Simulation summary

Task: estimate the r2SCAN+rVV10 result for NbAl2Mn3 (P4/mmm).
Answer: V/N 14.7 Å^3/atom

Task: estimate the DFT (PBEsol) result for NiRuMoW (Pmm2).
Answer: V/N 13.7 Å^3/atom